Simulation summary

| Formula | System | Theory | Remark | Result |
|---|---|---|---|---|
| amorphous Si3N4 film surface with NH2 and NH site densities of 4.3 and 4.3 nm⁻², respectively | tricarbonyl(trimethylenemethane)ruthenium adsorbed on a full inhibitor layer of CF3COOH (bound by CF3COOH + NH2* → C2O2F3* + NH3; 3.4 per nm²), less one molecule per cell,, 1.16 nm² cell, gas at 10 Pa | transition-state theory on ωB97M-V//r2SCAN+rVV10 | not checked against measurements; one patch of a glass that a learned potential made; the slab has a lower form; with estimated vibrations | lg θ_eq for molecular adsorption at 250 °C, with no reactions considered -6.9 |
| amorphous Al2O3 with 7.2 OH/nm² | MoCl5 adsorbed on a full inhibitor layer of CF3COOH (bound by CF3COOH + OH* → C2O2F3* + H2O; 3.6 per nm²), 1.11 nm² cell, gas at 10 Pa | transition-state theory on r2SCAN+rVV10 | not checked against measurements; one patch of a glass that a learned potential made; the slab has a lower form; with estimated vibrations | lg θ_eq for molecular adsorption at 400 °C, with no reactions considered -9.6 |
| bare W(110) | H2 adsorbed on a full inhibitor layer of acetic acid (bound by AcOH → C2H3O2* + ½ H2; 7.4 per nm²), 1.48 nm² cell, gas at 10 Pa | transition-state theory on r2SCAN+rVV10 | this method missed its lab check on layers' densities and losses | lg θ_eq for molecular adsorption at 250 °C, with no reactions considered -7.4 |
| methylated amorphous SiO2 with 2.8 Si-CH3/nm² and 1.4 OH/nm² (model of SiOCH) | tris(dimethylamino)(methyl)silane adsorbed, 1.45 nm² cell, gas at 10 Pa | transition-state theory on r2SCAN+rVV10 | not checked against measurements; one patch of a glass that a learned potential made; the slab may have a lower form | lg θ_eq for molecular adsorption at 250 °C, with no reactions considered -6.5 |
| clean Ru(0001) | tetrakis(dimethylamido)hafnium adsorbed on a full inhibitor layer of 1,2,4-triazole (bound by triazole → C2H3N3*; 3.8 per nm²), 1.57 nm² cell, gas at 10 Pa | transition-state theory on r2SCAN+rVV10 | not checked against measurements; with estimated vibrations | lg θ_eq for molecular adsorption at 250 °C, with no reactions considered -7.1 |
| bare TiN(100) slab | bis(ethylbenzene)molybdenum adsorbed on a full inhibitor layer of 3-hexyne (bound by hexyne → C6H9* + ½ H2; 2.8 per nm²), 1.78 nm² cell, gas at 10 Pa | transition-state theory on r2SCAN+rVV10 | not checked against measurements; a structure isn't fully relaxed; its electronic state is in doubt; with estimated vibrations | lg θ_eq for molecular adsorption at 250 °C, with no reactions considered -7.8 |
| clean Cu(111) | NH3 adsorbed on a full inhibitor layer of acetylacetone (enol) (bound by Hacac → C5H7O2* + ½ H2; 2.7 per nm²), 1.48 nm² cell, gas at 10 Pa | transition-state theory on r2SCAN+rVV10 | this method missed its lab check on layers' densities and losses; includes a rearrangement of the surface | lg θ_eq for molecular adsorption at 250 °C, with no reactions considered -6.6 |
| amorphous HfO2 with 6.7 OH/nm² | tetrakis(tert-butoxo)hafnium adsorbed on a full inhibitor layer of acetylacetone (enol) (bound by Hacac + OH* → C5H7O2* + H2O; 3.3 per nm²), 1.19 nm² cell, gas at 10 Pa | transition-state theory on rev-vdW-DF2//r2SCAN+rVV10 | not checked against measurements; crowded by its periodic images; one patch of a glass that a learned potential made; with estimated vibrations | lg θ_eq for molecular adsorption at 250 °C, with no reactions considered -9.3 |